Formula, System, Theory, Remark, Solution energy (taking up rock-salt CaO and giving off monoclinic HfO2) [eV per Ca]
vacuum-separated HfO2 (001) slab containing 6 cation planes and constructed from the non-centrosymmetric orthorhombic structure (space group Pca2_1), "c-axis polarization, 1×2 cell (52 Å²) containing 1 O vacancy and 1 Ca in place of Hf, the dopants in the outermost cation plane on the P− side, with 2 OH⁻ adsorbed on P+ and 2 H⁺ on P−", LDA on r2SCAN+rVV10 geometries, not checked against measurements, -1.063